With PW91, we obtain for ScAlN2 in P4/mmm a lowest Γ-point phonon frequency excluding acoustic modes (imaginary reported as negative) of 137.6 1/cm.
With GGA-PBE, we obtain for Zn5Se2Te3 in I-4m2 (uniaxially strained by +1.5% along [001]) a V/N of 27.2 Å³/atom.
Calculations on SbBP2 in P3m1 with PBE+D3(BJ) yield a formation energy per atom of 0.23 eV per atom.
Calculations on Cd3NiS4 in Amm2 with GGA-PBE yield a D_calc of 4.590 g/cm3, a ⟨d_NN⟩ of 2.413 Å, a lattice parameter a of 4.098 Å, a unit-cell edge length b of 8.142 Å, a c lattice constant of 11.37 Å and an avg. NN distance at the Ni site (4 neighbors) of 2.316 Å.
With rev-vdW-DF2, we obtain for WMoTe4 in P-6m2 (+1% biaxial strain in the (0001) plane) (remark: without LO-TO splitting) a highest optical phonon frequency at Γ of 281 1/cm.
Calculations on In2AlAs3 in P3m1 with PET-OMAD-S (machine-learned potential) yield a V/N of 26.4 Å³/atom.
Calculations on MgNb2 in P63/mmc with PW91 yield a computed band gap of 0.00 eV.
Calculations on cubic PbHfO3 with r²SCAN yield an isotropic shear modulus μ (Hill approximation) of 96.87 GPa, an isotropic Young's modulus in the Voigt–Reuss–Hill (VRH) scheme of 247.4 GPa, a stiffness matrix element C11 of 357.9 GPa, a stiffness matrix element C12 of 98.21 GPa and a stiffness matrix element C44 of 79.51 GPa.